Calculated properties

Q: What does DD-RSH-CAM give for Nb_Si in 3C-SiC [F-43m, cubic] (remark: less sure for a partly filled d or f shell)?
A: The transition level above valence band (+1/0) is 2.37 eV and the transition level below conduction band (+1/0) is 0.08 eV.

Q: What does r²SCAN with HSE06 band edges give for Li on Si's site in GeSi3 [P-4m2] (an ordered alloy, on the 2g site with 2 Si + 2 Ge neighbours at a mean 2.38 Å) (remark: a charge may not be stable; this method missed its lab check)?
A: The transition level above valence band (0/-1) is 0.67 eV, the transition level below conduction band (0/-1) is 0.25 eV, the transition level above valence band (-1/-2) is 0.77 eV and the transition level below conduction band (-1/-2) is 0.15 eV.

Q: What does r²SCAN with HSE06 band edges give for Asᵢ in HfO₂ [Pca2₁, orthorhombic] (remark: a lower state may be missing; the guest may have taken a host atom's site; the host's gap may be too narrow)?
A: The transition level above valence band (-1/-3) is 3.92 eV and the transition level below conduction band (-1/-3) is 2.16 eV.

Q: What does dielectric-dependent range-separated hybrid r²SCAN give for Cr on S's site in free-standing monolayer 2H-MoS2 (remark: such values missed their lab check)?
A: The transition level above valence band (+1/0) is 0.83 eV, the transition level below conduction band (+1/0) is 1.93 eV, the transition level relative to the vacuum level (+1/0) is -5.83 eV, the transition level above valence band (0/-1) is 1.83 eV, the transition level below conduction band (0/-1) is 0.92 eV and the transition level relative to the vacuum level (0/-1) is -4.83 eV.

Task: estimate the DD-r²SCAN result for Cu_Al in rhombohedral LaAlO₃ [R-3c, rhombohedral] (ground-state structure at each charge state q) (remark: not checked against measurements).
Answer: transition level above valence band (-1/-2) 5.10 eV

Task: estimate the DD-RSH-CAM result for Al_Nb in B-Nb₂O₅ (remark: a charge may not be stable).
Answer: transition level above valence band (0/-1) 1.81 eV, transition level below conduction band (0/-1) 3.16 eV, transition level above valence band (-1/-2) 2.02 eV and transition level below conduction band (-1/-2) 2.95 eV

Task: estimate the rev-vdW-DF2 result for Ti on S's site in free-standing monolayer 1T-SnS2 (remark: the same atoms are lower as another defect; an unsure charge correction; its spin or shape changed in this method; such values missed their lab check).
Answer: transition level above valence band (+2/+1) 0.33 eV, transition level below conduction band (+2/+1) 1.15 eV and transition level relative to the vacuum level (+2/+1) -6.61 eV

Task: estimate the r²SCAN+rVV10 + spin-orbit coupling result for substitutional defect In_Mo in an unsupported 2H-MoSe₂ sheet one monolayer thick (remark: such values missed their lab check).
Answer: transition level above valence band (+1/0) -0.19 eV, transition level below conduction band (+1/0) 1.65 eV, transition level relative to the vacuum level (+1/0) -5.67 eV, transition level above valence band (0/-1) 0.92 eV, transition level below conduction band (0/-1) 0.54 eV and transition level relative to the vacuum level (0/-1) -4.56 eV

Q: What does HISS give for W_Ga in beta-Ga₂O₃ [C2/m, monoclinic] (Ga site type: 6 × O at mean 2.00 Å, spin polarization 2 μB at q = +1 and 3 μB at q = 0) (remark: this method missed its lab check)?
A: The transition level above valence band (+1/0) is 4.60 eV and the transition level below conduction band (+1/0) is 0.79 eV.

Task: estimate the G₀W₀@r²SCAN + r²SCAN+rVV10 relaxation energies result for As_Cd in wurtzite CdS (remark: a charge may not be stable; not converged with the cell's size; not checked against measurements).
Answer: transition level above valence band (+2/+1) 0.43 eV

Task: estimate the G₀W₀@r²SCAN + r²SCAN relaxation energies result for B_O in sapphire (Al₂O₃) (remark: the host's gap may be too narrow; not converged with the cell's size; not checked against measurements).
Answer: transition level above valence band (0/-1) 5.76 eV and transition level above valence band (-1/-2) 7.11 eV

Task: estimate the r²SCAN+rVV10 result for P_S in free-standing monolayer GaS (remark: such values missed their lab check).
Answer: transition level above valence band (+1/0) -0.10 eV, transition level below conduction band (+1/0) 2.91 eV, transition level relative to the vacuum level (+1/0) -6.60 eV, transition level above valence band (0/-1) 1.12 eV, transition level below conduction band (0/-1) 1.69 eV and transition level relative to the vacuum level (0/-1) -5.37 eV